Relaxed structures from a DFT study of interstitial C near the interface of SiO2 on 4H-SiC(1-100)

They can include metastable forms and reference structures, such as a clean host or a free molecule. Learned potentials proposed many of the starting structures, and made any amorphous part.

A periodic cell (C81H4O69Si112), relaxed in r2SCAN:
266
Lattice="12.3112 0 0 0 10.0772 0 -0.1149 0.7693 25.09" pbc="T T T"
C 4.606 7.181 0.143
Si 4.448 5.274 0.169
C 1.502 7.144 0.234
C 7.71 7.091 0.164
H 3.043 10.013 0.18
Si 1.471 5.257 0.335
C 8.444 4.164 0.383
Si 10.82 5.121 0.411
C 10.738 6.985 0.365
C 6.021 4.582 1.012
Si 6.143 2.681 1.111
Si 3.039 2.751 1.128
Si 3.062 7.748 1.129
Si 6.149 7.789 1.062
Si 9.206 2.613 1.21
Si 12.299 2.578 1.184
C 0.019 4.485 1.225
C 3.016 4.647 1.202
Si 9.199 7.671 1.218
Si 12.292 7.721 1.183
C 3.059 9.613 1.203
C 9.204 9.562 1.205
C 12.261 9.582 1.204
C 6.174 9.654 1.161
C 9.383 4.439 1.397
Si 4.609 0.2 2.024
C 1.551 2.053 2.045
C 4.581 2.096 1.994
Si 10.751 0.12 2.115
Si 1.515 0.162 2.055
Si 7.683 0.153 2.098
C 7.65 2.038 2.076
C 10.784 1.983 2.11
Si 6.137 5.22 2.85
C 3.072 7.12 2.919
C 6.168 7.114 2.852
Si -0.002 5.171 2.991
Si 3.062 5.231 2.962
Si 9.254 5.215 3.042
C -0.01 7.071 2.95
C 9.227 7.09 2.992
Si 1.536 2.68 3.83
Si 4.599 2.696 3.793
Si 7.682 2.679 3.823
Si 10.769 2.662 3.843
C 4.617 4.589 3.797
C 7.665 4.576 3.799
Si 1.531 7.725 3.832
Si 4.619 7.741 3.787
Si 7.68 7.725 3.831
C 1.521 9.611 3.834
C 4.614 9.629 3.806
C 1.541 4.572 3.866
C 10.782 4.559 3.889
Si 10.772 7.712 3.863
C 7.684 9.604 3.86
C 10.761 9.586 3.88
Si -0.008 0.164 4.738
Si 3.07 0.168 4.706
Si 6.142 0.175 4.714
Si 9.223 0.16 4.743
C -0.001 2.058 4.734
C 3.073 2.064 4.705
C 6.135 2.068 4.694
C 9.221 2.058 4.729
Si 1.529 5.207 5.637
Si 4.612 5.212 5.583
Si 7.674 5.208 5.595
Si 10.773 5.2 5.644
C 1.529 7.102 5.617
C 4.616 7.11 5.575
C 7.682 7.099 5.603
C 10.768 7.091 5.634
Si -0.011 2.688 6.502
Si 3.066 2.689 6.479
Si 6.143 2.688 6.464
Si 9.226 2.688 6.501
C -0.011 4.577 6.533
C 3.079 4.581 6.504
C 6.138 4.577 6.473
C 9.22 4.578 6.498
Si -0.011 7.726 6.519
Si 3.077 7.728 6.489
Si 6.149 7.732 6.482
Si 9.225 7.726 6.504
C -0.011 9.613 6.513
C 3.066 9.616 6.487
C 6.147 9.619 6.488
C 9.228 9.614 6.515
C 4.609 2.064 7.338
C 1.522 2.065 7.372
C 7.68 2.066 7.365
C 10.768 2.073 7.409
Si 1.527 10.248 7.385
Si 4.607 10.246 7.363
Si 7.687 10.25 7.381
Si 10.767 10.251 7.405
Si 6.138 5.213 8.244
Si -0.027 5.213 8.306
Si 3.075 5.21 8.292
Si 9.221 5.215 8.278
C -0.02 7.106 8.305
C 3.078 7.105 8.278
C 6.158 7.105 8.254
C 9.225 7.108 8.281
Si 1.508 2.687 9.14
Si 4.611 2.694 9.091
Si 7.678 2.696 9.133
C 7.669 4.584 9.113
C 4.612 9.605 9.131
Si 10.767 2.702 9.197
C 1.513 4.577 9.167
C 4.626 4.583 9.18
C 10.742 4.594 9.226
Si 1.531 7.733 9.166
Si 4.636 7.722 9.152
Si 7.689 7.738 9.162
Si 10.746 7.737 9.196
C 1.52 9.619 9.165
C 7.693 9.623 9.155
C 10.77 9.626 9.184
C 3.072 2.038 9.928
C 6.125 2.061 9.974
C 9.21 2.071 10.034
Si 3.078 10.218 10.018
Si 6.143 10.254 10.006
C 0.002 2.089 10.117
Si -0.009 10.261 10.087
Si 9.23 10.264 10.055
Si 1.503 5.228 10.931
Si 7.659 5.227 10.861
C 1.534 7.118 10.945
C 4.677 7.105 10.94
C 7.693 7.126 10.948
Si 4.663 5.212 10.994
Si 10.731 5.25 11.033
C 10.725 7.143 11.007
Si 3.054 2.694 11.624
Si 6.081 2.67 11.728
Si 9.222 2.682 11.807
C 3.051 4.581 11.76
C 9.133 4.558 11.793
Si 3.124 7.691 11.788
Si -0.016 7.757 11.82
Si 6.185 7.794 11.839
C 3.089 9.562 11.802
C 6.15 9.668 11.774
C 9.232 9.687 11.845
Si 0 2.75 11.934
C 6.219 4.543 11.875
C -0.029 4.644 11.935
Si 9.188 7.81 11.886
C -0.009 9.62 11.881
C 4.53 2.083 12.608
C 7.617 2.112 12.646
C 1.625 2.046 12.653
C 10.749 2.084 12.722
Si 1.576 10.22 12.678
Si 4.603 10.269 12.666
Si 7.661 10.324 12.682
Si 10.774 10.29 12.788
O 8.707 4.938 13.166
O 3.296 6.921 13.245
O -0.056 7.1 13.325
Si 7.163 4.443 13.544
Si 3.002 5.33 13.465
O 6.389 7.484 13.468
O 8.982 7.557 13.52
Si 0.094 5.5 13.619
H 10.682 2.469 13.749
O 7.32 2.828 13.902
O 2.134 2.509 13.96
Si 3.777 2.768 14.14
H 4.633 9.811 14.071
O 1.573 5.24 14.208
O 1.705 9.712 14.205
O 7.619 9.715 14.197
O 4.016 4.398 14.34
Si 7.66 8.085 14.34
O 10.83 9.832 14.36
O 11.38 5.07 14.787
O 6.657 5.115 14.892
O 4.205 2.089 15.516
O 2.783 7.771 15.736
Si 1.745 9.021 15.655
O 7.64 7.814 15.934
Si 11.182 9.432 15.892
O 0.227 8.54 15.977
Si 11.298 4.704 16.36
Si 6.087 5.19 16.4
O 5.058 6.446 16.446
O 10.96 3.124 16.486
O 9.943 8.698 16.587
O 2.263 10.156 16.702
O 11.491 0.643 16.798
Si 3.966 7.556 16.834
Si 4.167 2.867 16.938
O 5.449 3.825 16.99
O 10.079 5.512 17.028
O 2.91 3.874 17.093
O 0.407 4.955 17.138
O 4.588 9.059 17.125
Si 8.495 8.39 17.224
O 7.376 5.318 17.32
Si 11.647 2.056 17.489
O 0.884 2.45 17.736
Si 3.535 10.191 17.714
Si 1.488 3.951 17.841
O 7.765 9.696 17.909
O 4.132 1.605 17.961
Si 8.786 5.596 17.999
O 3.212 7.118 18.206
O 8.678 7.2 18.342
O 10.97 2.139 18.947
O 8.936 4.436 19.138
O 3.044 9.63 19.156
O 1.757 4.359 19.379
Si 7.977 10.293 19.437
Si 3.244 8.059 19.528
O 9.531 9.84 19.63
O 7.857 1.876 19.684
O 4.73 7.901 20.119
Si 8.512 3.317 20.265
O 11.652 8.192 20.344
O 2.02 7.604 20.446
O 6.916 9.479 20.403
Si 11.196 2.183 20.552
Si 10.61 9.391 20.745
Si 1.137 4.352 20.871
O 6.967 6.832 20.922
O 0.123 3.102 21.015
Si 6.065 8.189 20.964
O 11.443 0.668 21.088
O 9.818 2.837 21.104
O 0.319 5.75 21.062
Si 0.556 7.357 21.065
O 7.646 4.255 21.318
O 2.363 4.136 21.943
O 9.618 8.896 21.912
Si 7.586 5.754 21.965
O 9.034 6.374 22.459
O 5.527 8.341 22.483
O 0.604 7.896 22.574
Si 9.319 7.864 23.08
O 2.959 8.914 23.088
O 6.694 5.777 23.332
Si 2.667 4.479 23.494
Si 1.431 8.759 23.64
Si 4.499 8.906 23.586
O 0.83 10.282 23.701
O 4.995 10.469 23.731
O 3.977 5.441 23.752
O 7.68 0.909 23.873
O 1.368 5.36 23.934
O 8.01 8.392 23.926
O 10.542 10.758 23.89
O 10.633 7.995 24.021
H 10.621 5.388 24.119
Si 12.009 0.974 24.575
Si 6.198 1.105 24.55
Si 9.132 1.076 24.615
O 2.847 3.237 24.567
O 5.975 2.716 24.723
O -0.08 2.593 24.782
O 9.329 2.656 24.849
Si 7.135 6.075 24.868

A periodic cell (C81H4O69Si112, charge +1, net moment 1 μB), relaxed in r2SCAN:
266
Lattice="12.3112 0 0 0 10.0772 0 -0.1149 0.7693 25.09" pbc="T T T"
C 4.671 7.156 0.148
Si 4.39 5.27 0.161
C 1.55 7.189 0.241
H 3.087 10.024 0.178
Si 1.471 5.3 0.34
C 7.953 6.981 0.335
Si 10.841 5.197 0.39
C 8.391 5.506 0.356
C 10.81 7.076 0.365
C 5.912 4.46 0.946
Si 3.028 2.769 1.139
Si 6.229 7.694 1.112
Si 3.105 7.762 1.138
Si 6.058 2.598 1.16
Si 0.015 2.678 1.182
C 0.026 4.559 1.23
C 2.997 4.666 1.213
C 9.259 4.675 1.243
Si 0.034 7.799 1.172
C 3.084 9.622 1.201
C 6.236 9.601 1.161
C 9.252 9.712 1.198
C 12.282 9.675 1.204
Si 9.205 2.77 1.251
Si 9.344 7.837 1.265
Si 4.63 0.158 2.038
C 4.546 2.052 2.027
Si 1.543 0.205 2.06
Si 7.709 0.201 2.104
Si 10.776 0.236 2.12
C 1.547 2.094 2.057
C 7.643 2.115 2.068
C 10.762 2.137 2.086
Si 6.149 5.207 2.86
C 0.008 7.129 2.94
C 3.093 7.14 2.925
C 6.181 7.096 2.886
Si 0.01 5.228 2.991
Si 3.066 5.254 2.969
Si 9.259 5.272 3.013
C 9.262 7.158 2.995
Si 1.545 2.719 3.843
Si 4.597 2.699 3.816
Si 7.681 2.719 3.845
C 4.625 4.591 3.787
C 7.682 4.608 3.795
Si 4.633 7.743 3.811
Si 1.55 7.76 3.836
Si 7.702 7.753 3.841
C 1.54 9.646 3.833
C 4.637 9.63 3.818
Si 10.776 2.732 3.867
C 1.546 4.609 3.871
C 10.781 4.617 3.877
Si 10.803 7.77 3.873
C 7.703 9.641 3.856
C 10.781 9.656 3.868
Si 0.012 0.205 4.745
Si 3.085 0.187 4.716
Si 6.159 0.193 4.725
C 0.004 2.099 4.729
C 3.076 2.084 4.717
C 6.143 2.088 4.701
C 9.229 2.098 4.727
Si 9.24 0.201 4.752
Si 1.54 5.238 5.645
Si 4.624 5.228 5.59
Si 7.684 5.24 5.603
Si 10.78 5.245 5.644
C 1.544 7.132 5.617
C 4.629 7.123 5.586
C 7.701 7.13 5.605
C 10.788 7.137 5.633
Si -0.003 2.721 6.51
Si 3.075 2.712 6.492
Si 6.154 2.711 6.478
Si 9.236 2.721 6.511
C -0.005 4.61 6.529
C 3.09 4.602 6.503
C 6.151 4.598 6.473
C 9.231 4.611 6.495
Si 3.09 7.749 6.5
Si 0.008 7.759 6.527
Si 6.163 7.753 6.491
Si 9.242 7.759 6.511
C 0.005 9.646 6.511
C 3.082 9.638 6.49
C 6.163 9.64 6.49
C 9.244 9.646 6.514
C 4.62 2.086 7.342
C 1.53 2.09 7.373
C 7.693 2.091 7.368
C 10.777 2.102 7.408
Si 1.542 10.273 7.392
Si 4.622 10.268 7.371
Si 7.701 10.275 7.388
Si 10.782 10.28 7.411
Si -0.016 5.238 8.311
Si 3.088 5.231 8.297
Si 6.151 5.234 8.251
Si 9.233 5.241 8.284
C -0.004 7.131 8.305
C 3.091 7.126 8.281
C 6.173 7.125 8.253
C 9.24 7.133 8.279
Si 1.519 2.708 9.147
Si 4.624 2.713 9.1
Si 7.69 2.718 9.143
C 7.683 4.605 9.114
C 4.627 9.625 9.133
Si 10.778 2.725 9.204
C 1.526 4.597 9.163
C 4.639 4.602 9.18
C 10.753 4.617 9.226
Si 4.651 7.741 9.156
Si 1.546 7.754 9.173
Si 7.704 7.759 9.164
Si 10.761 7.76 9.198
C 1.534 9.64 9.166
C 7.707 9.644 9.155
C 10.783 9.649 9.182
C 3.084 2.057 9.929
C 6.138 2.08 9.979
C 9.223 2.092 10.038
Si 3.092 10.237 10.023
Si 6.157 10.273 10.012
C 0.013 2.106 10.115
Si 0.004 10.28 10.09
Si 9.242 10.286 10.059
Si 1.519 5.244 10.931
Si 7.672 5.244 10.867
C 1.549 7.135 10.948
C 4.691 7.121 10.936
C 7.707 7.143 10.942
Si 4.677 5.228 10.998
Si 10.744 5.268 11.037
C 10.74 7.16 11
Si 3.067 2.709 11.63
Si 6.092 2.684 11.738
Si 9.234 2.697 11.817
C 3.066 4.597 11.76
C 9.145 4.574 11.801
Si 3.14 7.707 11.79
Si -0.004 7.77 11.824
Si 6.199 7.808 11.835
C 3.103 9.578 11.801
C 6.163 9.682 11.777
C 9.244 9.703 11.842
Si 0.012 2.763 11.934
C 6.231 4.558 11.876
C -0.011 4.656 11.923
Si 9.204 7.826 11.878
C 0.005 9.633 11.878
C 4.54 2.097 12.617
C 1.635 2.06 12.653
C 7.629 2.122 12.654
C 10.764 2.095 12.724
Si 1.589 10.234 12.679
Si 4.616 10.283 12.671
Si 7.675 10.333 12.69
Si 10.787 10.3 12.785
O 8.712 4.95 13.174
O 3.321 6.935 13.242
O -0.058 7.1 13.323
Si 3.022 5.346 13.467
O 6.406 7.481 13.457
O 9.004 7.558 13.504
Si 7.168 4.455 13.551
Si 0.113 5.499 13.607
H 10.7 2.479 13.752
O 7.326 2.84 13.907
O 2.136 2.526 13.958
H 4.647 9.819 14.074
Si 3.779 2.779 14.152
O 1.591 5.263 14.202
O 1.72 9.716 14.201
O 7.635 9.706 14.199
O 4.023 4.407 14.349
Si 7.68 8.074 14.326
O 10.839 9.816 14.346
O 11.407 5.003 14.751
O 6.643 5.121 14.894
O 4.183 2.089 15.53
Si 1.762 9.01 15.644
O 2.811 7.768 15.72
O 7.67 7.763 15.91
Si 11.204 9.405 15.871
O 0.247 8.509 15.951
Si 11.315 4.672 16.329
Si 6.083 5.172 16.409
O 10.957 3.104 16.518
O 5.059 6.43 16.494
O 9.97 8.674 16.577
O 2.266 10.14 16.701
O 11.53 0.622 16.76
O 10.089 5.518 16.931
Si 3.957 7.54 16.852
Si 4.164 2.854 16.959
O 5.454 3.801 16.995
O 2.923 3.878 17.145
O 0.413 4.94 17.119
Si 8.524 8.334 17.198
O 4.58 9.036 17.175
O 7.383 5.281 17.318
Si 11.669 2.017 17.484
O 0.896 2.439 17.738
Si 3.52 10.175 17.733
Si 1.482 3.945 17.851
Si 8.823 5.551 17.932
O 7.765 9.626 17.869
O 4.127 1.585 17.977
O 3.147 7.105 18.198
O 8.713 7.146 18.321
O 11.003 2.019 18.951
O 9.039 4.339 19.013
O 2.993 9.617 19.167
O 1.692 4.358 19.401
Si 7.944 10.224 19.387
Si 3.159 8.04 19.523
O 7.851 1.809 19.578
O 9.482 9.765 19.65
Si 8.547 3.231 20.117
O 4.635 7.858 20.144
O 6.852 9.428 20.346
O 1.922 7.591 20.431
O 11.534 8.105 20.458
Si 11.187 2.098 20.556
Si 10.511 9.33 20.81
Si 1.086 4.311 20.894
O 6.893 6.776 20.869
Si 6.004 8.147 20.92
O 0.097 3.036 21.039
O 9.791 2.762 21.051
O 7.652 4.197 21.108
O 0.277 5.707 21.145
Si 0.495 7.317 21.121
O 11.376 10.67 21.145
Si 7.587 5.656 21.793
O 2.322 4.098 21.962
O 9.46 8.883 21.962
O 8.961 6.329 22.392
O 5.53 8.278 22.468
O 0.607 7.896 22.621
O 6.638 5.359 23.132
Si 9.216 7.798 23.104
O 2.981 8.932 23.107
Si 2.634 4.481 23.493
Si 1.447 8.794 23.644
Si 4.531 8.872 23.578
O 3.938 5.467 23.733
O 0.817 10.315 23.701
O 5.043 10.429 23.715
O 7.718 0.899 23.866
O 10.541 0.924 23.912
O 1.355 5.377 23.951
O 7.868 8.141 24.011
O 10.528 8.096 24.029
H 10.69 5.493 24.086
Si 6.231 1.05 24.55
Si 12.04 1.072 24.575
Si 9.12 1.267 24.616
O 2.855 3.255 24.581
Si 6.926 5.49 24.671
O -0.054 2.693 24.784
O 5.985 2.667 24.751
O 9.071 2.908 24.824

A periodic cell (C81H4O69Si112, charge +1, net moment 1 μB), relaxed in r2SCAN:
266
Lattice="12.3112 0 0 0 10.0772 0 -0.1149 0.7693 25.09" pbc="T T T"
C 4.611 7.171 0.142
Si 4.469 5.267 0.163
C 7.741 7.01 0.179
C 1.509 7.163 0.233
H 3.046 10.017 0.17
Si 1.515 5.28 0.33
Si 10.941 5.164 0.364
C 10.764 7.013 0.36
C 8.737 4.191 0.489
C 6.023 4.549 1.016
Si 9.162 2.476 1.063
Si -0.003 2.605 1.145
Si 6.085 2.655 1.105
Si 3.028 2.759 1.119
Si 3.072 7.755 1.127
Si 6.159 7.755 1.055
C 6.169 9.632 1.144
C 0.063 4.502 1.225
C 3.036 4.654 1.202
Si 9.206 7.659 1.231
Si 0.002 7.755 1.185
C 3.054 9.618 1.193
C 9.191 9.556 1.177
C 12.252 9.622 1.193
C 9.427 4.786 1.451
Si 1.517 0.178 2.049
Si 4.601 0.186 2.021
C 1.533 2.066 2.031
C 4.558 2.083 1.992
C 7.637 2.055 2.029
C 10.721 2.081 2.031
Si 7.665 0.143 2.078
Si 10.729 0.15 2.083
Si 6.141 5.222 2.855
C -0.007 7.101 2.946
C 3.076 7.133 2.916
C 6.175 7.116 2.851
Si 0.015 5.203 2.999
Si 3.073 5.246 2.961
C 9.239 7.159 3.027
Si 9.267 5.314 3.162
Si 1.534 2.703 3.821
Si 4.594 2.707 3.792
Si 7.686 2.699 3.808
Si 10.75 2.706 3.83
C 4.623 4.598 3.796
C 7.677 4.594 3.8
Si 1.54 7.746 3.834
Si 4.623 7.75 3.789
Si 7.671 7.757 3.843
C 1.521 9.632 3.826
C 4.615 9.637 3.802
C 7.68 9.634 3.847
C 1.55 4.593 3.863
C 10.798 4.597 3.909
Si 10.79 7.765 3.874
C 10.762 9.642 3.855
Si -0.005 0.195 4.73
Si 3.07 0.183 4.705
Si 6.139 0.195 4.712
Si 9.221 0.188 4.739
C -0.014 2.089 4.702
C 3.068 2.08 4.696
C 6.14 2.088 4.675
C 9.218 2.084 4.711
Si 1.538 5.228 5.641
Si 4.615 5.228 5.587
Si 7.674 5.229 5.614
C 1.534 7.122 5.613
C 4.62 7.124 5.573
C 7.684 7.121 5.604
C 10.777 7.125 5.633
Si 10.79 5.233 5.668
Si -0.013 2.711 6.494
Si 3.067 2.708 6.476
Si 6.147 2.706 6.46
Si 9.228 2.712 6.499
C 0 4.599 6.536
C 3.084 4.598 6.501
C 6.141 4.593 6.472
C 9.227 4.603 6.498
Si 3.081 7.745 6.492
Si -0.002 7.752 6.524
Si 6.149 7.751 6.487
Si 9.229 7.751 6.507
C -0.009 9.639 6.501
C 3.068 9.634 6.481
C 6.15 9.639 6.48
C 9.231 9.639 6.503
C 4.612 2.081 7.327
C 1.52 2.084 7.359
C 7.683 2.086 7.355
C 10.769 2.095 7.397
Si 1.53 10.268 7.384
Si 4.609 10.264 7.363
Si 7.689 10.27 7.379
Si 10.77 10.273 7.403
Si 6.141 5.23 8.249
Si -0.019 5.233 8.314
Si 3.079 5.228 8.295
Si 9.226 5.236 8.285
C -0.014 7.126 8.302
C 3.082 7.122 8.274
C 6.162 7.123 8.25
C 9.23 7.128 8.277
Si 1.509 2.704 9.138
Si 4.615 2.71 9.089
Si 7.682 2.714 9.133
C 7.674 4.602 9.11
C 4.616 9.622 9.126
C 7.697 9.641 9.148
Si 10.77 2.721 9.197
C 1.518 4.594 9.166
C 4.63 4.599 9.176
C 10.748 4.613 9.224
Si 4.64 7.738 9.153
Si 1.537 7.751 9.168
Si 7.693 7.756 9.162
Si 10.751 7.757 9.197
C 1.523 9.637 9.159
C 10.774 9.645 9.177
C 3.074 2.054 9.92
C 6.129 2.077 9.967
C 9.214 2.088 10.028
Si 3.081 10.234 10.017
Si 6.147 10.271 10.004
C 0.005 2.105 10.111
Si -0.005 10.278 10.088
Si 9.234 10.282 10.054
Si 1.508 5.242 10.934
Si 7.663 5.243 10.862
C 1.539 7.134 10.943
C 4.681 7.12 10.935
C 7.698 7.141 10.942
Si 4.667 5.227 10.996
Si 10.737 5.266 11.036
C 10.73 7.159 11.002
Si 3.057 2.708 11.622
Si 6.085 2.683 11.726
Si 9.226 2.695 11.806
C 3.056 4.595 11.759
C 9.138 4.571 11.79
Si 3.129 7.705 11.788
Si -0.012 7.772 11.821
Si 6.189 7.808 11.836
C 3.093 9.576 11.798
C 6.154 9.682 11.769
C 9.236 9.702 11.84
Si 0.004 2.764 11.934
C 6.224 4.557 11.87
C -0.024 4.658 11.933
Si 9.193 7.825 11.883
C -0.004 9.634 11.879
C 4.533 2.096 12.603
C 7.621 2.123 12.641
C 1.629 2.058 12.651
C 10.753 2.096 12.72
Si 1.582 10.231 12.684
Si 4.608 10.283 12.664
Si 7.665 10.335 12.682
Si 10.778 10.301 12.79
O 8.71 4.949 13.162
O 3.304 6.934 13.241
O -0.056 7.111 13.322
Si 7.167 4.454 13.542
Si 3.009 5.343 13.468
O 6.394 7.492 13.461
O 8.988 7.566 13.512
Si 0.098 5.512 13.621
H 10.685 2.483 13.746
O 7.322 2.839 13.896
O 2.137 2.526 13.954
Si 3.78 2.779 14.14
H 4.641 9.821 14.067
O 1.579 5.256 14.206
O 1.72 9.717 14.209
O 7.623 9.72 14.194
O 4.021 4.407 14.34
Si 7.665 8.09 14.336
O 10.832 9.832 14.357
O 11.385 5.073 14.786
O 6.656 5.125 14.885
O 4.206 2.086 15.509
O 2.792 7.762 15.738
Si 1.755 9.014 15.657
O 7.647 7.805 15.926
Si 11.188 9.421 15.887
O 0.235 8.53 15.964
Si 11.313 4.696 16.357
Si 6.095 5.18 16.398
O 10.977 3.116 16.478
O 5.066 6.434 16.458
O 9.951 8.686 16.586
O 2.27 10.136 16.72
O 11.503 0.631 16.793
Si 3.974 7.545 16.837
Si 4.181 2.855 16.936
O 5.465 3.809 16.983
O 10.099 5.499 17.039
O 2.929 3.869 17.098
O 0.425 4.947 17.129
O 4.6 9.045 17.129
Si 8.503 8.369 17.22
O 7.394 5.298 17.307
Si 11.665 2.044 17.477
O 0.9 2.44 17.728
Si 3.55 10.177 17.722
Si 1.503 3.942 17.832
O 7.767 9.669 17.911
O 4.147 1.591 17.958
Si 8.798 5.575 17.996
O 3.22 7.108 18.213
O 8.682 7.18 18.341
O 10.99 2.12 18.94
O 8.939 4.409 19.136
O 3.081 9.616 19.174
O 1.759 4.351 19.376
Si 7.98 10.259 19.435
Si 3.26 8.042 19.537
O 9.537 9.815 19.629
O 7.862 1.839 19.687
O 4.737 7.855 20.151
Si 8.528 3.278 20.251
O 11.651 8.165 20.343
O 6.935 9.428 20.412
Si 11.214 2.158 20.541
O 2.028 7.596 20.456
Si 10.617 9.369 20.737
Si 1.142 4.336 20.863
O 0.136 3.08 21.021
O 6.97 6.785 20.995
Si 6.077 8.149 20.983
O 9.833 2.803 21.097
O 0.327 5.733 21.076
Si 0.562 7.34 21.061
O 11.454 10.72 21.088
O 7.67 4.204 21.325
O 2.372 4.129 21.94
O 9.623 8.878 21.916
Si 7.635 5.689 21.985
O 9.092 6.327 22.447
O 5.548 8.324 22.509
O 0.59 7.891 22.575
Si 9.33 7.823 23.061
O 2.956 8.884 23.074
O 6.825 5.633 23.41
Si 2.684 4.481 23.48
Si 1.43 8.758 23.623
Si 4.492 8.887 23.578
O 4.009 5.425 23.748
O 0.835 10.287 23.696
O 4.941 10.464 23.73
O 7.624 0.779 23.82
O 1.398 5.382 23.933
O 8.022 8.297 23.936
O 10.54 10.727 23.876
O 10.634 7.995 24.023
H 10.644 5.373 24.107
Si 9.083 0.966 24.537
Si 12.004 0.981 24.549
Si 6.17 1.07 24.526
O 2.84 3.242 24.563
O 9.161 2.573 24.697
O 12.192 2.611 24.749
O 5.992 2.69 24.714
Si 7.199 5.952 24.951
